When aluminum monophosphide (R-3m, No. 166) is calculated with PBE0@PBE, the theoretical E<sub>gap</sub> is 1.89 eV. As measured, AlP (F-43m) has a band gap of 2.52 eV.